Simulation summary

Hf12C8Sb8Te (R3m, No. 160) by DFT-r2SCAN -> net magnetic moment 0.00 μB per atom
Al23Ge6MoO48 (Pm) by DFT-r2SCAN -> density 4.08 g/cm³, energy above competing phases 35 meV/atom, cohesive energy 6.07 eV/atom
CsAlS2 (C2/c, No. 15) by DFT-HSE06 -> calculated band gap 4.53 eV
scandium sesquitelluride (R-3c, No. 167) by r2SCAN+rVV10 -> net magnetic moment 0.00 μB per atom
dinickel silicide(01-11) (P-3m1, No. 164), non-spin-polarized by DFT-r2SCAN -> surface energy 1.67 J/m²
LiSr2Nb5O10 (Cmc2_1, No. 36) by DFT-r2SCAN -> calculated band gap 1.51 eV
LiSiB6(011) (Imma, No. 74) by DFT-r2SCAN (remark: perhaps lowered by a distortion) -> surface energy 2.25 J/m²
ThPdSn (Pnma) by DFT-r2SCAN (remark: the magnetic order is undecided) -> largest atomic moment 0.07 μB, magnetisation 0.03 T, size of the spin polarisation at Fermi level 41 %
Ni3ZnN(100) (Pm-3m, No. 221) by RPBE (remark: on the NiZn side of (100), C next to Ni, O to Ni and Zn) -> energy of CO2's fragments side by side in RPBE -0.12 eV
ScTaW2C4 (R-3m) by DFT-r2SCAN -> bulk modulus 311 GPa
Co5NiPt2 (P2/m, No. 10) by DFT-r2SCAN (remark: the magnetic order is undecided) -> net magnetic moment 1.38 μB per atom
Sr4Zn2Sb2S3 (P-3m1) by r2SCAN+rVV10 -> volume 27.1 Å³ per atom
CoInTe2 (C2), (100) surface by r2SCAN+rVV10 (remark: may be polar) -> surface energy 0.57 J/m²
Au2Ta12N11 (P6_3/mmc, No. 194) by DFT-r2SCAN -> formation energy -1.15 eV per atom
Rb4KCuO3 (Immm, No. 71) by r2SCAN+rVV10 -> bulk modulus 30 GPa
Hg2ZnMnTe4 (I-42m) by r2SCAN+rVV10 -> volume 32.1 Å³ per atom
Pd2AgAu3 (Amm2, No. 38) by DFT-r2SCAN -> density 15.22 g/cm³, energy above competing phases 22 meV/atom, cohesive energy 3.66 eV/atom, states at Fermi level 0.27 per eV per atom
Sc3ZrSi3Bi(010) (Cmcm, No. 63) by r2SCAN+rVV10 -> work function 4.51 eV
Ti2Ir2Au2Al (I4/mmm, No. 139) by DFT-r2SCAN (remark: the magnetic order is undecided) -> net magnetic moment 0.00 μB per atom
Ba3CrNb32O56 (Pm, No. 6) by DFT-r2SCAN (remark: the magnetic order is undecided) -> net magnetic moment 0.04 μB per atom
Ba2Sc12Pd10CuSb12S2 (Pmm2, No. 25) by DFT-r2SCAN -> net magnetic moment 0.00 μB per atom
HfBeGe (P63/mmc) by DFT-r2SCAN -> formation energy -0.58 eV per atom
AgCu2AsS4 (I-4, No. 82) by an optimally tuned hybrid with spin-orbit coupling -> calculated band gap 1.19 eV
Ti12Co14Al33 (P4/mmm, No. 123) by DFT-r2SCAN -> net magnetic moment 0.00 μB per atom